Calculated properties

SevenNet-l3i5 (machine-learned potential) run on ZrAl2Si (space group I4/mmm) finished: compression modulus = 106 GPa